DFT results

SiO2 (#180), at p = 4 GPa; PBE; average electron effective mass 0.53 m_e; vs expt.: SiO2 (amorphous): electron mass 0.5 m_e (film, tunnelling effective mass, thermally grown thin oxide, Fowler-Nordheim tunnelling)
Fe13Co3 (P4/mmm); PET-OMat-S (machine-learned potential); mean atomic volume 11.5 Å3/atom
SnS, 2D slab; revPBE; ionisation energy 4.35 eV
SnPI (#8); PBEsol; bulk modulus 24 GPa
Ga3AlN4 (Pm), -1% biaxial strain in the (001) plane; GFN1-xTB (tight binding); mean atomic volume 12.6 Å3/atom
ordered Cd0.5Zn0.5S (#156), (0001) plane strained biaxially by +1.2%; Stillinger-Weber (force field); strain energy per atom 3.059 meV atom⁻¹; mean biaxial stress (tension positive) 1.808 GPa
Ga3AlSe6 (R3); PBEsol; mean atomic volume 21.1 Å3/atom
Pb2Cr2Te5 (#164); rVV10; enthalpy of formation -0.15 eV/atom